When tetragonal HgCuAgGeS$_4$ [I$\bar{4}$] is calculated with rSCAN, the energy of formation is -0.36 eV/atom.
We ran GGA-PBEsol on monoclinic BAl$_3$P$_2$Sb$_2$ [Cm] (remark: without LO-TO splitting) and found that its top optical phonon is 557 cm-1.
When orthorhombic Fe$_3$Se [Cmcm] is calculated with GGA-PBEsol, the volume is 12.1 Å³/atom.
When cubic SnCa$_6$Se$_2$S$_6$ [Fm$\bar{3}$m] is calculated with r²SCAN, the energy of formation is -2.02 eV/atom.
We ran PET-OMat-S (machine-learned potential) on tetragonal Ru$_2$YGeP [I4mm] (remark: without LO-TO splitting) and found that its top optical phonon is 358 cm-1.
We ran r²SCAN on tetragonal AlBN$_2$ [P$\bar{4}$m2] (at a pressure of 10 GPa) (remark: without LO-TO splitting) and found that its top optical phonon is 983 cm-1.
We ran DFT-LDA on orthorhombic Al$_2$In$_2$As$_3$P [Pmm2] (remark: doubtful: it includes the strain energy of another functional's geometry) and found that its energy of formation is -0.34 eV/atom.
When TiCuZn [P63/mmc] is calculated with r²SCAN, the density of states within about 0.2 eV of the Fermi level is 0.617 states/eV per atom, the Drude plasma energy (mean over directions) is 3.932 eV, the Drude plasma energy (in the basal plane) is 3.390 eV, the Drude plasma energy (along c) is 4.837 eV, the resistivity times mean free path, ρλ (mean over directions) is 12.59 10⁻¹⁶ Ω m² and the resistivity times mean free path, ρλ (in the basal plane) is 15.92 10⁻¹⁶ Ω m².
We ran PET-OMAD-S (machine-learned potential) on Li2ZnSiS4 [I-42m] and found that its lowest optical phonon at the zone centre (negative if imaginary) is 105.0 cm⁻¹.
We ran r²SCAN on trigonal MgRbSbCl$_6$ [P312] and found that its static permittivity is 9.1.
We ran MS1 on TiSi3C4 [Pmm2] (+1% biaxial strain in the (001) plane) and found that its energy relative to the unstrained cell is 2.320 meV/atom and its mean in-plane stress, positive in tension is 3.392 GPa.
We ran PBEsol+DMFT on VZnBr4 [C2/m] (remark: not the ground state) and found that its calculated band gap is 2.52 eV.